DFT results

Crystal & System & Theory & Remark & r$_{min}$(Mg–Ru) measured from the solute [Å] & Bader charge of solute Mg [e] & Hirshfeld spin moment of the Mg solute [μB] & Mg solute Voronoi volume [Å3] \\
\hline
Mg at the coincidence interface of Ru(0001) with Ti-terminated TiN(111) & most stable site, one solute atom per 1.01 nm², matched at 16:13 surface cells, rotated by 13.9°, TiN strained by 0.3% and 0.3% & r²SCAN & an idealized interface, with no sites tried inside the TiN & 2.68 & 1.60 & 0.00 & 14.3 \\